Computed values

## MnFeB (Cmcm)
r2SCAN meta-GGA results
shear modulus: 130 GPa
elastic modulus (E): 320 GPa
Poisson's ratio: 0.23
theoretical density: 7.09 g/cm³
bulk modulus: 200 GPa
universal anisotropy index (5G_V/G_R + K_V/K_R − 6): 0.17

## rhombohedral Rb4NaCe3Te8 (R-3m, rhombohedral)
HSE06 hybrid DFT results
computed bandgap: 0.0 eV

## tetragonal YMg2Sn (P4/mmm, tetragonal)
r2SCAN meta-GGA results
reflectivity (450 nm): 59 %
reflectivity (550 nm): 56 %
reflectivity (633 nm): 51 %
reflectivity (650 nm): 50 %

## monoclinic KBeSbSe3 (P2_1/m, monoclinic)
r²SCAN+rVV10 results
per-atom electron population of the occupied K(3p) states: 6.0
occupied K 3p band centre relative to the VBM: -13.75 eV
per-atom electron population of the occupied Sb(5s) states: 1.9
occupied Sb 5s band centre relative to the VBM: -7.98 eV
per-atom electron population of the occupied Sb(5p) states: 2.4
per-atom electron population of the occupied Se(4p) states: 4.6

## hexagonal Ta6MnGa2 (P-62m, hexagonal)
r2SCAN meta-GGA results
nearest-neighbour Ta–Mn distance: 2.47 Å
nearest-neighbour Ta–Ga distance: 2.74 Å

## rhombohedral Y2GeAt2 (R-3m, rhombohedral)
r²SCAN+rVV10 results
per-atom electron population of the occupied At(6p) states: 5.2
occupied At 6p band centre relative to the VBM: -3.15 eV

## HfIrAl5 (P4/mmm)
r2SCAN meta-GGA results
density of states at the Fermi level with spin-orbit coupling: 0.33 per eV per atom
cohesive energy per atom with spin-orbit coupling (SOC): 4.96 eV/atom

## triclinic Ni2Rh3Pt8 (P-1, triclinic)
r2SCAN meta-GGA results
Bader partial charge averaged over Ni sites: 0.49 e
Bader partial charge averaged over Rh sites: 0.17 e
Bader partial charge averaged over Pt sites: -0.19 e